Crystal  System  Functional  Remark  IR intensity per cell with the field normal to the surface [km/mol]
NH2/NH-terminated amorphous Si3N4 (4.3 NH2/nm², 4.3 NH/nm²)  band of the wag of NH2 bonded to Si (one mode per cell) at the reacting site before the step N-H* + SiMe3(NMe2) → N-SiMe3* + HNMe2, 1.2 nm² supercell  DFT-PBEsol  not checked against measurements; one small patch, and a learned potential made the glass; less sure, as it couples to atoms that were held  21
hydroxylated (-111) surface of monoclinic HfO2 with 2.3 terminal OH/nm² and 2.3 bridging OH/nm²  band of the bend of OH bonded to Hf and In (the higher in wavenumber of 2 such; one mode per cell) at the reacting site after the step O-H* + InMe3 → O-InMe2* + CH4, 1.3 nm² supercell  r²SCAN+rVV10  not checked against measurements; noisy force constants; the product may have lower forms  53
SH/H-terminated Ge(100)-(2×1) (one of each per dimer, all SH on the same side of the dimer row)  band of the Mo-O stretch of O bonded to Mo (the higher in wavenumber of 2 such; one mode per cell) at the reacting site after the step S-H* + MoO2Cl2 → S-MoO2Cl* + HCl, 1.3 nm² supercell  rev-vdW-DF2  not checked against measurements; the product may have lower forms  39
amorphous InGaZnO4 with a surface OH density of 6.9 nm⁻²  band of the bend of OH bonded to In and Zn (the higher in wavenumber of 2 such; one mode per cell) at the reacting site before the step O-H* + O-SiH2(NEt2)* → (O)2SiH2* + HNEt2 (earlier: SiH2(NEt2)2 binds at O-H and loses NEt2 as HNEt2), 1.2 nm² supercell  rev-vdW-DF2  not checked against measurements; one small patch, and a learned potential made the glass  0.8
H/Si(100)-(2×1) at 1 ML coverage (one H on each dimerized Si)  band of the bend of SiH bonded to three Si (2 modes per cell) at the reacting site after the step Si-H* + HfCp(NMe2)3 → Si-Hf(C5H5)(NMe2)2* + HNMe2, 1.2 nm² supercell  r²SCAN+rVV10  not checked against measurements; the product may have lower forms  0.3
bare α-Al2O3(0001)  band of the rock of CH3 bonded to Si (mixed with the antisymmetric Si-C stretch of CH3 bonded to Si; the 3rd highest in wavenumber of 4 such; one mode per cell) at the reacting site after the step SiMe3Cl → SiMe3* + Cl*, 1.4 nm² cell  rev-vdW-DF2  not checked against measurements; other bonds also changed, which the equation doesn't show; the product may have lower forms  68
Ru(0001) with 0.25 ML of O in hcp hollows, (2×2)  band of the C-C stretch of CH bonded to two C and Ru (mixed with the bend of CH bonded to two C and two Ru; bend of CH bonded to two C and Ru; the 2nd highest in wavenumber of 3 such; one mode per cell) at the reacting site after the step RuCp2 → C10H9Ru* + H* (RuCp2 dissociates at a C-H bond of a ring), 1.0 nm² supercell  DFT-PBEsol  not checked against measurements; the product may have lower forms  0.1
OH-terminated α-cristobalite SiO2(101) with 4.9 single Si-OH groups per nm²  band of the umbrella of CH3 bonded to C (one mode per cell) at the reacting site after the step O-SiMe3* + ZnEt2 → O-ZnEt* + SiMe3Et (earlier: SiMe3(NMe2) binds at O-H and loses NMe2 as HNMe2), 1.6 nm² supercell  DFT-PBEsol  not checked against measurements; the product may have lower forms  0.7
bare Al(111)  band of the antisymmetric C-H stretch of CH2 bonded to C and Ru (2 modes per cell) at the reacting site after the step Ru(dmbd)(CO)3 → Ru(dmbd)(CO)2* + CO* (dmbd = 2,3-dimethylbutadiene), 1.1 nm² cell  r²SCAN+rVV10  not checked against measurements; the product may have lower forms  2.3